Q: What does r2SCAN give for a Si dangling bond (backed by three Si, a centre of the Pb family) near the interface of SiO2 on Si(001) under 1.5% biaxial tension (0.9 Å into the Si from interface 1) (remark: one site in one model; shallow levels aren't counted)?
A: The stable charge q for E<sub>V</sub> ≤ E<sub>F</sub> ≤ E<sub>C</sub> of Si is 0.00 e.